{"formula": "gaseous NiHF⁻", "case": "doublet, anion of: fluorohydridonickel", "xc": "ωB97X-D3(BJ)", "net atomic charge of nickel in the Hirshfeld scheme [e]": -0.28, "net atomic charge of hydrogen in the Hirshfeld scheme [e]": -0.25, "net atomic charge of fluorine in the Hirshfeld scheme [e]": -0.47, "Hirshfeld spin population on the Ni atom": 0.98, "Hirshfeld spin population on the H atom": 0.00, "Hirshfeld spin population on the F atom": 0.02}